{"compound": "Si on Ti's site in amorphous Ti38B25N37", "system": "mean over sites", "method": "PBEsol on r2SCAN geometries", "remark": "not checked against measurements; a learned potential made the glass; some hops don't start from their lowest state; sites were chosen for an easy hop of the host's atom", "E_bind to an adjacent Ti vacancy (> 0 for attraction) [eV]": 0.29, "migration barrier into a neighboring Ti vacancy [eV]": 0.98, "difference in vacancy-mediated diffusion activation energy from Ti self-diffusion, taken as barrier difference less vacancy binding energy [eV]": -0.56}
{"compound": "BCl3 + SiHCl3 → BCl2SiCl3 + HCl (silylation, gas phase)", "method": "ωB97M-V//ωB97X-D3(BJ)", "remark": "not checked against measurements", "singlet TS enthalpy relative to isolated reactants (T = 298 K) [kJ mol⁻¹]": 194.7}
{"compound": "indium-doped wurtzite AlN (16.7% of cation sites)", "system": "stress-free, one quasi-random Al40In8N48 cell, uniform polarization reversal through the layered hexagonal structure", "method": "HSE06 on r2SCAN+rVV10 geometries", "computed band gap Eg (at the transition state) [eV]": 3.5}
{"compound": "clean Si(001) 2×1 surface terminated by two atomic layers of Ge", "system": "neutral Sb atom on Si's site, 2.36 nm² cell", "method": "rev-vdW-DF2//r2SCAN+rVV10", "remark": "r2SCAN+rVV10 missed its lab check; may include the trapping of the dopant's carrier", "segregation energy from the ninth to the third atomic layer (between the dimer rows), negative if favourable [eV]": -0.40, "segregation energy from the ninth to the fourth atomic layer (between the dimer rows), negative if favourable [eV]": -0.29, "ΔE_seg (L9 → L4, sub-dimer-row site), <0 favourable [eV]": -0.19, "layer-9-to-layer-6 segregation energy, negative values favour segregation [eV]": -0.10}
{"compound": "low-density a-InGaZnO4 (ρ = 5.53 g/cm³)", "system": "O atom (bonded to 3 In and 1 Zn; 3.21 Å from the defect) at an O vacancy holding one H (charge -1; as H on metal; the missing O was bonded to 3 In and 1 Ga; nearest metals Zn at 1.4 Å, In at 1.8 Å, In at 2.3 Å, Ga at 3.0 Å and Ga at 3.5 Å)", "method": "r²SCAN", "remark": "such values missed their lab check; a learned potential made the glass; metals trap two of the electrons, and in HSE06 such forms are almost never as stable as charge +1; includes a lasting rearrangement of the glass", "¹⁷O QCC (C_Q) [MHz]": -1.77, "η (EFG)": 0.31}
{"compound": "L12 scandium trialuminide", "system": "Ir replacing Sc", "method": "RPBE", "remark": "not checked against measurements", "Ω_rel [Å3]": -1.9, "min. slope of formation energy vs. (001) in-plane biaxial tensile strain across orientational variants of the defect [meV/%]": -15, "max. slope of formation energy vs. (001) in-plane biaxial tensile strain across orientational variants of the defect [meV/%]": 76, "lowest slope of formation energy vs. tensile strain among defect orientations, uniaxial stress along [100] [meV/%]": -44, "strain derivative of the defect formation energy for uniaxial stress along [100] (tensile strain positive), maximum over defect orientations [meV/%]": 31}
{"compound": "elementary step *PF → *F + *P on the Si-terminated tetragonal MoSi2(112) surface", "method": "harmonic transition-state theory on rev-vdW-DF2", "remark": "this method missed its lab check on barriers", "log10 k_fwd (s⁻¹) at 200 °C": 8.7, "log10 k_fwd (s⁻¹) at 300 °C": 9.5, "log10 k_fwd (s⁻¹) at 400 °C": 10.0}
{"compound": "adsorbate-free Cu(111) surface", "system": "ordered monolayer of the phosphonic acid C8H19O3P (R-PO(OH)2 → RPO3H* + ½ H2, R = octyl), 4.55 molecules per nm², 1 per cell", "method": "BEEF-vdW on rev-vdW-DF2 geometries", "remark": "this kind of calculation missed its lab check; such changes were mostly too negative", "work function change upon coating [eV]": -0.98}
{"compound": "orthorhombic LaRhZn", "space_group": "Pnma, #62", "system": "r2SCAN structure, axes b < a < c", "method": "r²SCAN", "ballistic conductance per unit area across the (001) plane [×10¹⁵ S/m²]": 0.244, "ballistic conductance per unit area across the (100) plane [×10¹⁵ S/m²]": 0.275, "ballistic conductance per unit area across the (010) plane [×10¹⁵ S/m²]": 0.392, "ballistic conductance per unit area across the (110) plane [×10¹⁵ S/m²]": 0.373, "ballistic conductance per unit area across the (101) plane [×10¹⁵ S/m²]": 0.275, "ballistic conductance per unit area across the (011) plane [×10¹⁵ S/m²]": 0.388}
{"compound": "H-terminated Ge(110) (one H per surface Ge atom)", "system": "etch step (*Ge)(*GeH)2GeH + HF(g) → (*Ge)(*GeH)GeHF + *GeH2 (HF breaking the Ge-Ge chain bond), 1.36 nm² cell", "method": "HSE06-D3(BJ)//r2SCAN+rVV10", "remark": "r2SCAN+rVV10 missed its lab check on barriers", "activation energy from the adsorbed state [eV]": 2.08, "barrier height relative to the separated reactants [eV]": 1.94, "backward barrier [eV]": 1.24}
{"compound": "aluminium nitride", "system": "diffusion of interstitial Ta, path: the lowest for long-range travel within one plane, charge +2", "method": "HSE", "remark": "not checked against measurements", "barrier height for migration [eV]": 1.64, "migration volume (positive if pressure raises the barrier) [Å3]": -0.5}
{"compound": "breakup of surface-bound Si2H6 into an adsorbed SiH3SiH2 fragment and one hydrogen adatom on the scandium/silicon-terminated (010) face of ScSi (c the shortest axis, b the longest)", "method": "harmonic transition-state theory on RPBE//rev-vdW-DF2", "log10 k_fwd (s⁻¹) at 200 °C": 10.7, "log10 k_fwd (s⁻¹) at 300 °C": 11.1, "log10 k_fwd (s⁻¹) at 400 °C": 11.4, "log10 of the reverse rate constant in s⁻¹ at 300 °C, per site at unit coverages": 7.5, "log10 of the reactive sticking probability at 300 °C": 0.0}
{"compound": "OH-terminated amorphous SiO2 (4.1 OH nm⁻²)", "system": "MoCl5 adsorbed on a full inhibitor layer of butanoic acid (bound by nPrCOOH + OH* → C4H7O2* + H2O; 3.4 per nm²), 1.45 nm² cell", "method": "r2SCAN+rVV10", "remark": "not checked against measurements; one patch of a glass that a learned potential made; the slab has a lower form", "molecular adsorption energy, E(surface + molecule) − E(surface) − E(molecule) [eV]": -1.27}
{"compound": "gaseous ReO2(NMe2)", "system": "name: (dimethylamido)dioxorhenium", "method": "ωB97X-D3(BJ)", "energy of zero-point vibrations [eV]": 2.437}
{"compound": "CHCHCHCHCH(ads) → CHCHCHCCH(ads) + H(ads) on Si-terminated TaSi2(10-12)", "method": "r2SCAN+rVV10//rev-vdW-DF2", "remark": "the same calculation in rev-vdW-DF2 missed its lab check; the surface itself rearranges", "barrier height from the adsorbed reactant to the transition state [eV]": 0.83}
{"compound": "amorphous ternary oxide containing indium and zinc in a mole ratio of 1 to 5", "system": "O atom (neighbours Zn at 1.87 Å (which has 3 O), Zn at 1.93 Å (3 O), Zn at 2.00 Å (4 O); 3.11 Å from the defect) at an O vacancy (charge +1; the missing O was bonded to 4 Zn; nearest metals Zn at 1.9 Å, Zn at 1.9 Å, Zn at 2.0 Å, Zn at 2.1 Å and Zn at 3.5 Å)", "method": "HSE06 on r2SCAN geometries", "remark": "not checked against measurements; a learned potential made the glass; it may ionize in a larger cell; this form is never the stable one in HSE06", "isotropic ¹⁷O hyperfine constant a_iso [MHz]": -60.2, "principal ¹⁷O hyperfine coupling constant of smallest magnitude [MHz]": -49.0, "principal value of A(¹⁷O) with the second-largest magnitude [MHz]": -49.8, "oxygen-17 principal hyperfine parameter A of largest magnitude [MHz]": -81.7}
{"compound": "reaction InCl2(NH2)(g) + e⁻ → InCl2⁺(g) + NH2(g) + 2e⁻", "method": "ωB97M-V//ωB97X-D3(BJ)", "remark": "not checked against measurements", "thermochemical threshold Eth(0 K) [eV]": 11.04}
{"compound": "gas-phase dissociation Ge(NHMe)(NEtMe) → Ge(NHMe) + NEtMe", "method": "PBE0-D3(BJ)//ωB97X-D3(BJ)", "remark": "not checked against measurements", "D_0 [eV]": 2.90}
{"compound": "m-hafnium dioxide", "system": "Pd replacing Hf, net spin 0 μB at charge 0 and 1 μB at charge -1", "method": "HSE", "remark": "the host also self-traps holes; such energies were too low in their lab check", "vertical emission energy for radiative capture of a hole by the defect in charge state -1 [eV]": 1.15, "vertical valence-band-to-defect transition energy, initial charge 0 [eV]": 3.58}
{"compound": "surface reaction CCHCHCO_ads → CHCHC_ads + CO_ads over Rh(211)", "method": "harmonic transition-state theory on RPBE//rev-vdW-DF2", "log10 k_fwd (s⁻¹) at 200 °C": 13.0, "log10 k_fwd (s⁻¹) at 300 °C": 13.1, "log10 k_fwd (s⁻¹) at 400 °C": 13.1, "log10 of the reverse rate constant in s⁻¹ at 300 °C, per site at unit coverages": -0.3}
{"compound": "single Os adatom on the Al-terminated surface of the CsCl-type OsAl(111) slab", "system": "ideal cut, lowest-energy termination", "method": "r²SCAN", "remark": "not checked against measurements; uses lower magnetic states in which it wasn't relaxed; this ideal face wouldn't be stable in equilibrium", "effective energy of formation at 300 °C with respect to the bulk stoichiometric crystal [eV]": -0.34}
{"compound": "gas-phase reaction Hf(NMe2)3(OMe) → HfH(NMe2)3 + HCHO", "method": "PBE0-D3(BJ)", "modulus of the imaginary harmonic frequency of the transition structure [cm⁻¹]": 207, "length of the C-H bond being cleaved at the first-order saddle point [angstrom]": 2.474, "length of the Hf-O bond being cleaved at the first-order saddle point [angstrom]": 2.609, "length of the incipient Hf-H bond at the first-order saddle point [angstrom]": 1.906}
{"compound": "periodic (111) heterostructure of alternating SrTiO3 and BaTiO3 perovskite layers", "system": "2 and 2 cation planes in turn, stress-free, space group Cm, pseudocubic axes a ≤ b ≤ c", "method": "r2SCAN+rVV10", "remark": "not checked against measurements", "cell parameter a [angstrom]": 3.948, "length of lattice vector b [angstrom]": 3.949, "unit cell parameter c [angstrom]": 3.954, "formula-unit volume [Å3]": 61.66, "mean bridging-anion bond angle between neighbouring octahedra [°]": 173.9, "maximum lattice angle deviation from 90° [°]": 0.2}
{"compound": "anatase TiO2(101) following replacement of oxygen by fluorine on the bare surface, 0.9 O/nm² removed and 2 F added per O", "system": "reaction O(surface) + 2 HF(g) → 2 F(surface) + H2O(g), 1.16 nm² cell", "method": "RPBE//r2SCAN+rVV10", "remark": "not checked against measurements", "mean ΔE_rxn from zero up to this coverage [eV]": -1.04}